Computed values

MACE-MPA-0 (machine-learned potential) gives NiCu3Al4 [P4/mmm] (remark: doubtful: it relaxed to a cell whose proportions differ from the given one's by over 8%; without LO-TO splitting) a highest optical phonon frequency at Γ of 305 cm⁻¹.
r²SCAN gives Mg2OS [I-42d] a calculated energy band gap of 3.24 eV.
r²SCAN gives CdNbCu4 [F-43m] an average volume per atom of 13.7 A^3/atom.
r²SCAN predicts that Al5AsSb4 [R3m] (+1.5% shear strain between [0001] and [11-20]) (remark: without LO-TO splitting) has a highest optical phonon frequency at Γ of 359 cm⁻¹.